DFT results

When a Ga atom (with a share of the trapped electrons; neighbours O at 1.90, 1.90 and 1.94 Å; nearest metal Ga at 2.66 Å; 1.47 Å from the defect) at an O vacancy (charge 0; the missing O was bonded to 1 In and 2 Ga; nearest metals Ga at 1.5 Å, Ga at 1.7 Å, In at 2.2 Å, Ga at 3.5 Å and Ga at 3.6 Å) in amorphous oxide of In and Ga in the atomic ratio 1:5 is calculated with LAK ΔSCF on r²SCAN geometries (remark: not checked against measurements; a learned potential made the glass), the core-electron binding energy shift ΔCEBE of Ga 2p from the Ga mean in the defect-free film is -0.39 eV.
When a Ga atom (neighbours O at 1.87, 1.93, 1.96 and 2.05 Å; H at 1.63 Å; nearest metal Ga at 2.88 Å; 1.63 Å from the defect) at an O vacancy with one H 2.1 Å away (charge -1; as H on metal; the missing O was bonded to 3 Ga; the metals nearest to the vacant site are Ga at 1.5 Å, Ga at 1.7 Å, Ga at 2.5 Å, Ga at 3.5 Å and Zn at 3.5 Å) in amorphous oxide of Ga and Zn in the atomic ratio 5:1 is calculated with LAK ΔSCF on r²SCAN geometries (remark: not checked against measurements; a learned potential made the glass; metals trap two of the electrons; without the cell's charged background, about 0.2 eV higher per unit of positive charge), the core-electron binding energy shift ΔCEBE of Ga 2p from the Ga mean in the defect-free film is -0.18 eV.
We ran r²SCAN ΔSCF on a Ga atom (with a share of the trapped electrons; neighbours O at 1.88, 1.91 and 2.04 Å; nearest metal Zn at 2.37 Å; 5.64 Å from the defect) at interstitial H (charge -1; as a hydroxyl; nearest metals Ga at 2.4 Å, Ga at 2.4 Å, Ga at 2.6 Å, Ga at 2.9 Å and Ga at 3.0 Å) in amorphous oxide of Ga and Zn in the atomic ratio 2:1 (remark: not checked against measurements; a learned potential made the glass; metals trap two of the electrons; includes a lasting rearrangement of the glass; without the cell's charged background, about 0.2 eV higher per unit of positive charge) and found that its core-electron binding energy shift ΔCEBE of Ga 2p from the Ga mean in the defect-free film is -0.64 eV.
When a Ga atom (with a share of the trapped electrons; neighbours O at 1.83, 1.91 and 1.97 Å; nearest metal Zn at 2.34 Å; 4.07 Å from the defect) at interstitial H (charge -1; as a hydroxyl; nearest metals Zn at 2.2 Å, Zn at 2.3 Å, Zn at 2.4 Å, Zn at 2.5 Å and Zn at 2.8 Å) in amorphous oxide of Ga and Zn in the atomic ratio 1:1 is calculated with HSE06 ΔSCF on r²SCAN geometries (remark: not checked against measurements; a learned potential made the glass; metals trap two of the electrons; includes a lasting rearrangement of the glass; without the cell's charged background, about 0.2 eV higher per unit of positive charge), the core-electron binding energy shift ΔCEBE of Ga 2p from the Ga mean in the defect-free film is -0.56 eV.
We ran PBEsol ΔSCF on HSE06 geometries on a Ga atom (bonded to 2 N at 1.87 to 1.91 Å, 1 O at 1.93 Å and 1 F at 2.08 Å; bonded to the added F; 0.7 Å into the GaN from the interface at the Ga face (0001) of GaN) at an N vacancy with added F (charge +2; 1.4 Å into the GaN from the interface at the Ga face (0001) of GaN) in a stack of SiO2 on polar GaN surfaces (remark: atoms' shifts narrowly missed their lab check; one small model of the interface; a final state kept from drawing electrons into an empty level) and found that its Ga 2p binding energy minus its average over interior sites of the GaN without the defect is 2.01 eV, its Ga 2p initial-state shift with respect to the average binding energy in the interior of the GaN without the defect is 1.71 eV and its total Ga 2p BE shift minus its initial-state part (ref. mean line inside defect-free GaN) is 0.30 eV.